First-principles data

With r²SCAN, we obtain for VNiSi (Pnma) (remark: The state that began with all its spins parallel has moments of quite other sizes, and lies 40 meV per spin above this order in r2SCAN, which is far less than in the model. So its spins don't follow the model, and none of these values can be relied on) a Weiss temperature θ_W of -691 K.

With r²SCAN, we obtain for CrRhIr (I4mm) a Weiss temperature θ_W of -922 K.

Calculations on TiVAu (P4/nmm) with r²SCAN yield a Weiss temperature θ_W of -60 K.

With r²SCAN, we obtain for La2Mn2Ge2N (C2/m) (remark: With all its spins parallel, the crystal lies 152 meV per spin above this order in r2SCAN, which is far more than in the model. So its spins don't follow the model, and none of these values can be relied on) a Weiss temperature θ_W of 791 K.